Calculated properties

Task: estimate the r2SCAN result for MnFe3 (space group Fm-3m).
Answer: ρ 7.37 g/cc, decomposition energy (negative if stable) 119 meV atom⁻¹, energy of cohesion 4.19 eV per atom and DOS(EF) 0.85 per eV per atom

Task: estimate the r2SCAN+U result for Mg6Mo2O9 (space group C2/m).
Answer: ρ 4.62 g/cc and decomposition energy (negative if stable) 31 meV atom⁻¹

Task: estimate the r2SCAN+U result for PbCu2O3 (space group C2/c).
Answer: ρ 7.76 g/cc

Q: What does r2SCAN+rVV10 give for Ti2OSe2 (space group P63/m)?
A: The ρ is 5.00 g/cc.

Q: What does r2SCAN give for TiPd3Si3 (space group P63/mmc)?
A: The ρ is 6.40 g/cc, the decomposition energy (negative if stable) is 313 meV atom⁻¹, the energy of cohesion is 4.78 eV per atom and the DOS(EF) is 0.41 per eV per atom.

Q: What does r2SCAN give for MgGa2SiO6 (space group Aem2)?
A: The ρ is 4.77 g/cc and the energy of cohesion is 5.46 eV per atom.

Q: What does r2SCAN give for SmCo4B4 (space group P42/n)?
A: The ρ is 7.77 g/cc, the decomposition energy (negative if stable) is -16 meV atom⁻¹ and the DOS(EF) is 0.40 per eV per atom.

Task: estimate the r2SCAN result for NaY4Co5C5 (space group P42/m).
Answer: ρ 5.27 g/cc, decomposition energy (negative if stable) 197 meV atom⁻¹, energy of cohesion 5.41 eV per atom and DOS(EF) 0.54 per eV per atom

Q: What does r2SCAN+rVV10 give for BiGaTiS5 (space group P212121)?
A: The ρ is 4.65 g/cc, the decomposition energy (negative if stable) is 57 meV atom⁻¹ and the energy of cohesion is 4.14 eV per atom.

Q: What does r2SCAN give for ScRh3Ge (space group P4/nmm)?
A: The ρ is 9.02 g/cc, the energy of cohesion is 5.41 eV per atom and the DOS(EF) is 0.965 per eV per atom.

Q: What does r2SCAN give for rutile NiO2?
A: The ρ is 5.79 g/cc, the energy of cohesion is 4.20 eV per atom and the DOS(EF) is 0.75 per eV per atom.

Task: estimate the r2SCAN+U result for NiPdF4 (space group P-421m).
Answer: ρ 5.32 g/cc and decomposition energy (negative if stable) 17 meV atom⁻¹

Task: estimate the r2SCAN+rVV10 result for Al(NO3)2F (space group Pmn21).
Answer: ρ 2.31 g/cc, decomposition energy (negative if stable) -1 meV atom⁻¹ and energy of cohesion 4.36 eV per atom

Q: What does r2SCAN give for Mo6AgC (space group I4mm)?
A: The ρ is 9.71 g/cc, the decomposition energy (negative if stable) is 338 meV atom⁻¹, the energy of cohesion is 5.25 eV per atom and the DOS(EF) is 0.72 per eV per atom.

Q: What does r2SCAN give for ordered Cd0.2Zn0.8Te (space group P21)?
A: The ρ is 5.64 g/cc, the decomposition energy (negative if stable) is 8 meV atom⁻¹ and the energy of cohesion is 2.39 eV per atom.

Q: What does r2SCAN+rVV10 give for V2MoS6 (space group R-3m)?
A: The ρ is 4.02 g/cc, the decomposition energy (negative if stable) is 119 meV atom⁻¹, the energy of cohesion is 4.73 eV per atom and the DOS(EF) is 0.26 per eV per atom.

Q: What does r2SCAN give for Hf3O5 (space group P21/c)?
A: The ρ is 10.22 g/cc, the decomposition energy (negative if stable) is 88 meV atom⁻¹, the energy of cohesion is 7.64 eV per atom and the DOS(EF) is 0.11 per eV per atom.

Task: estimate the r2SCAN result for Sc4BN5 (space group C2).
Answer: ρ 4.01 g/cc and energy of cohesion 6.56 eV per atom

Q: What does r2SCAN+U+rVV10 give for FeScSb2O6 (space group R3)?
A: The ρ is 4.72 g/cc and the decomposition energy (negative if stable) is 56 meV atom⁻¹.

Q: What does r2SCAN+rVV10 give for BiNbO3 (space group P21/c)?
A: The ρ is 7.71 g/cc, the decomposition energy (negative if stable) is 124 meV atom⁻¹, the energy of cohesion is 5.76 eV per atom and the DOS(EF) is 0.06 per eV per atom.

Task: estimate the r2SCAN result for Sr3SnOS4 (space group Pnma).
Answer: ρ 3.71 g/cc, decomposition energy (negative if stable) 140 meV atom⁻¹ and energy of cohesion 4.50 eV per atom

Q: What does optB86b-vdW give for GeMo2Te5 (space group R3m)?
A: The ρ is 7.04 g/cc and the decomposition energy (negative if stable) is 70 meV atom⁻¹.

Q: What does r2SCAN+rVV10 give for LiPN2 (space group I-42d)?
A: The ρ is 2.97 g/cc, the decomposition energy (negative if stable) is -216 meV atom⁻¹ and the energy of cohesion is 4.70 eV per atom.

Q: What does r2SCAN give for CuGa2Si2N5 (space group Cmc21)?
A: The ρ is 5.25 g/cc, the decomposition energy (negative if stable) is 87 meV atom⁻¹ and the energy of cohesion is 5.06 eV per atom.

Task: estimate the r2SCAN result for PtAu2MoO6 (space group Cmc21).
Answer: ρ 9.97 g/cc, decomposition energy (negative if stable) 94 meV atom⁻¹ and energy of cohesion 4.47 eV per atom

Task: estimate the r2SCAN result for Mg3Nb6O11 (space group P-3m1).
Answer: ρ 5.66 g/cc, decomposition energy (negative if stable) -18 meV atom⁻¹ and energy of cohesion 6.43 eV per atom

Q: What does r2SCAN+rVV10 give for Re3Se4Cl (space group P-1)?
A: The ρ is 8.49 g/cc, the decomposition energy (negative if stable) is -35 meV atom⁻¹ and the energy of cohesion is 5.09 eV per atom.

Q: What does r2SCAN give for MnAl3C3 (space group R3m)?
A: The ρ is 3.56 g/cc, the decomposition energy (negative if stable) is 203 meV atom⁻¹, the energy of cohesion is 5.26 eV per atom and the DOS(EF) is 0.10 per eV per atom.

Q: What does r2SCAN give for Hf12Re3Ir49 (space group I4/mmm)?
A: The ρ is 20.89 g/cc, the decomposition energy (negative if stable) is -3 meV atom⁻¹ and the DOS(EF) is 0.46 per eV per atom.

Task: estimate the r2SCAN+U result for Ca2Cu3Mn3Tc8O24 (space group Pm-3).
Answer: ρ 6.15 g/cc and decomposition energy (negative if stable) 35 meV atom⁻¹

Task: estimate the r2SCAN+rVV10 result for PtV2Te3 (space group C2/m).
Answer: ρ 7.53 g/cc, decomposition energy (negative if stable) 86 meV atom⁻¹, energy of cohesion 4.40 eV per atom and DOS(EF) 0.28 per eV per atom

Task: estimate the r2SCAN result for TiTaN3 (space group C2/m).
Answer: ρ 7.72 g/cc, decomposition energy (negative if stable) 99 meV atom⁻¹ and energy of cohesion 6.78 eV per atom